* tetragonal Ga2In2Mg (P4/mbm): PET-MAD-S 1.6 (machine-learned potential) atomic volume 22.0 Å3/atom
* RbDyO2 (R-3m), (11-20) surface, 3.5 Å film: DFT (PBEsol) maximum site-projected spin moment 4.770 Bohr magnetons
* TaRu3 (P63/mmc): HSEsol atomic volume 14.1 Å3/atom
* rhombohedral TlOsO3 (R-3), (10-11)-oriented surface, 9.0 Å thick: r2SCAN meta-GGA IP 3.89 eV
* monoclinic NaH3N2C2O3 (P2_1/m), As(O) (site 1 of 3), substitution level 1/12: DFT-LDA computed ε(lowest unoccupied) − ε(highest occupied) 0.241 eV
* monoclinic AuAsTe (C2/m), (001)-oriented surface, 19.7 Å thick: HSE06 hybrid DFT (remark: doubtful: it includes the strain energy of another functional's geometry) γ_surf 0.05 J/m²
* orthorhombic In2Au5Pd (Pbam), Zn(In), x_Zn = 25%: DFT-LDA DOS near E_F (about ±0.4 eV) 0.344 states/eV per atom
* tetragonal MnNaRb2F6 (I4/mmm), Ni(Mn), substitution level 1/4: r²SCAN+rVV10 (remark: doubtful: the moment doesn't fit the electron count, so bands are partly filled on this k-mesh) total magnetic moment per cell 13.13 Bohr magnetons, maximum site-projected spin moment 3.262 Bohr magnetons
* Rb3K2CuP2 (R-3m): DFT (PBEsol) (remark: doubtful) harmonic average of the effective mass of holes over crystal directions 1.475 m0
* tetragonal NbNaK2Se4 (I-42m), (100)-oriented surface, 4.0 Å thick: r2SCAN meta-GGA γ_surf 0.22 J/m²
* PdPt8, (110)-oriented slab, slab thickness ca. 12 Å, Miller indices {100} in the underlying cubic lattice, Ir substitution at the outermost Pt positions: DFT (PBEsol) vacuum work function 5.82 eV
* monoclinic SnZn2SeS3 (Cm): SOGGA11 E_form -0.44 eV per atom